MgZn2-type ScOs2 was studied in PBEsol, where its density of states within about 0.4 eV of the Fermi energy equals 0.895 states/eV per atom.

Neutral antisite Cu on the Ag sublattice in PdAgCu2 (space group P4/mmm) (periodic cell with 32 atoms) was studied in PBE, where its density of states within about 0.4 eV of the Fermi energy equals 0.310 states/eV per atom.

Within r2SCAN, a neutral Si vacancy (site 5 of 5) in Si5C4Ge (space group Cm) (30-atom cell) is found to have a density of states within about 0.4 eV of the Fermi energy of 0.005 states/eV per atom.

Within PBE, a neutral Si vacancy (next to 5 Ge and 5 W) in W2MoGe2Si4 (space group Cm) (27-atom cell) is found to have a density of states within about 0.4 eV of the Fermi energy of 0.350 states/eV per atom.

Hf replacing Ta (next to 2 As and 4 P) in Ta2AsP (space group Imm2) (25% Hf doping) was studied in PW91 (remark: doubtful), where its density of states within about 0.4 eV of the Fermi energy equals 0.416 states/eV per atom.

In2Al3 (space group P-1) was studied in PBEsol (remark: doubtful), where its density of states within about 0.4 eV of the Fermi energy equals 0.411 states/eV per atom.

Bi replacing S in Cd3S2Se (space group P-3m1) (25% Bi doping) was studied in rev-vdW-DF2, where its density of states within about 0.4 eV of the Fermi energy equals 0.149 states/eV per atom.

Within r2SCAN+rVV10, Hf2CSn MAX phase is found to have a density of states within about 0.4 eV of the Fermi energy of 0.328 states/eV per atom.

A neutral S interstitial in 1T-TiS2 (space group P-3m1) (under +1.5% of biaxial strain in the (0001) plane, 27-atom cell) was studied in LDA, where its density of states within about 0.4 eV of the Fermi energy equals 0.212 states/eV per atom.

WMoAl10 (space group P312) was studied in LDA, where its density of states within about 0.4 eV of the Fermi energy equals 0.190 states/eV per atom.

Zr substituting for Hf in TiHfNbC3 (space group P3m1) (25% Zr) was studied in PBE, where its density of states within about 0.4 eV of the Fermi energy equals 0.265 states/eV per atom.

Ta3TiGe2Si6 (space group C2) was studied in r2SCAN (remark: doubtful: the average over energy may be far from the value at the Fermi level itself, and can even change the other way), where its density of states within about 0.4 eV of the Fermi energy equals 0.302 states/eV per atom.

Se substituting for Br in PtPBr (space group P3m1) (1 in 9) was studied in PBE+D3(BJ), where its density of states within about 0.4 eV of the Fermi energy equals 0.264 states/eV per atom.

A neutral H interstitial defect in Hf2Zr2TiN5 (space group R3m) (periodic cell with 40 atoms) was studied in PBEsol, where its density of states within about 0.4 eV of the Fermi energy equals 0.314 states/eV per atom.

SiGe3C4 (space group Pm-3m) was studied in GFN1-xTB (tight binding), where its density of states within about 0.4 eV of the Fermi energy equals 0.303 states/eV per atom, its shear modulus (VRH average) equals 131.0 GPa and its modulus of elasticity (Hill average) equals 317.6 GPa.

V substituting for Ti (site 1 of 4) in Ti6CN5 (space group P2/m) (16.7% V) was studied in TPSS, where its density of states within about 0.4 eV of the Fermi energy equals 0.424 states/eV per atom.

Si4CGe3 (space group Amm2) was studied in AM05, where its density of states within about 0.4 eV of the Fermi energy equals 0.138 states/eV per atom.

Within PBEsol, In replacing Pd (site 1 of 2) in NaPd3 (space group I4/mmm) (substitution level 1/24) (remark: doubtful) is found to have a density of states within about 0.4 eV of the Fermi energy of 0.797 states/eV per atom.

Within PBEsol, AlB2-type VB2 (space group P6/mmm) is found to have a density of states within about 0.4 eV of the Fermi energy of 0.377 states/eV per atom.

ZnCdTe2 (space group P4/mmm) was studied in PBE+D3(BJ), where its density of states within about 0.4 eV of the Fermi energy equals 0.398 states/eV per atom.

Within PBE, B replacing C (next to 4 V and 2 W) in WVC2 (space group Pmm2) (6.25% B doping) is found to have a density of states within about 0.4 eV of the Fermi energy of 0.674 states/eV per atom.

B replacing C in rock-salt TiC (space group Fm-3m) (substitution level 1/27) was studied in PBEsol, where its density of states within about 0.4 eV of the Fermi energy equals 0.168 states/eV per atom.

Within LDA, beta-Ti3Au is found to have a density of states within about 0.4 eV of the Fermi energy of 1.147 states/eV per atom.

Within RPBE, HfZr2N3 (space group P-3m1) is found to have a density of states within about 0.4 eV of the Fermi energy of 0.332 states/eV per atom.